First-principles data

Within r2SCAN, the (101) surface of HfVMo in Imma is found to have a surface energy σ of 2.7 J/m2.
The (114) surface of Co7Ni8Ga in Pmm2 was studied in r2SCAN, where its surface energy σ equals 2.1 J/m2.
The (110) surface of Ga5Pt in I4/mcm was studied in r2SCAN, where its surface energy σ equals 0.7 J/m2.
The (102) surface of Cs5TlSc2B4O12 in P-1 was studied in r2SCAN, where its surface energy σ equals 0.3 J/m2.